Calculated properties

Formula, Symmetry, System, Method, Remark, Result
Hf2PtSe4Te2, -, "Sb-on-Te substitution (next to 2 Hf and 1 Pt) in a sheet, 1 of 10 replaced", HSE06, doubtful, electron work function 4.54 eV
PdSe2, Pa-3, "Pb substituting for Pd, 6.25% Pb", r2SCAN, -, length of lattice vector a 6.296 Å; mean distance between the dopant and its 6 nearest neighbours 2.972 Å; ΔV/V (per-atom volumes) 2.932 %
wurtz-stannite Ag2CdSiS4, -, "Bi-on-Cd substitution, 1 of 4 replaced", HSE06, -, length of lattice vector a 7.822 Å; lattice parameter b 7.019 Å; lattice parameter c 6.679 Å; mean distance between the dopant and its 4 nearest neighbours 2.847 Å; ΔV/V (per-atom volumes) 1.785 %
delafossite silver aluminate, "R-3m, No. 166", "Cu-on-Al substitution, 1 of 7 replaced", OFR2, doubtful: it includes the strain energy of another functional's geometry, ΔE_sub 6.34 eV
CsRb4Br5, "Immm, No. 71", -, LDA, doubtful: it includes the strain energy of another functional's geometry, formation energy from the elements -2.04 eV atom⁻¹
Te2As2Se, "R-3m, No. 166", -, r2SCAN+D3(BJ), -, m_e* 0.10 mₑ
WMo2Al8, "C2/m, No. 12", "Hg-on-Al substitution (next to 8 Al, 3 Mo and 1 W), 1 of 24 replaced", HSE06, -, density of states N(E) averaged over approximately E_F ± 0.4 eV 0.191 states/eV per atom
Ag13In3, "Amm2, No. 38", "Sn-on-In substitution (next to 11 Ag and 1 In), 1 of 6 replaced", r2SCAN, -, ΔE_sub 0.38 eV